transition-state theory on r²SCAN+rVV10 run on methylated amorphous SiO2 (a model of SiOCH), with 2.8 Si-CH3 and 1.4 OH per nm², reaction O-H* + Ru(EtCp)2 → O-Ru(EtCp)* + EtCpH (Ru(EtCp)2 = bis(ethylcyclopentadienyl)ruthenium) at a full inhibitor layer of benzoic acid (bound by PhCOOH + OH* → C7H5O2* + H2O; 0.7 per nm²), 1.45 nm² cell, gas at 10 Pa (remark: not checked against measurements; an unconfirmed saddle; one patch of a glass that a learned potential made; the slab may have a lower form; with estimated vibrations) finished: Arrhenius parameter E_a for the rate constant from the adsorbed state at 250 °C = 2.35 eV, log10 of the pre-exponential factor for the reaction from the adsorbed state in s⁻¹ at 250 °C = 13.2, log10 of the rate constant from the adsorbed state in s⁻¹ at 250 °C = -9.5, common logarithm of the rate coefficient for the reverse process (per second) at 250 °C = 8.4, base-10 logarithm of the reactive sticking coefficient, 250 °C = -22.9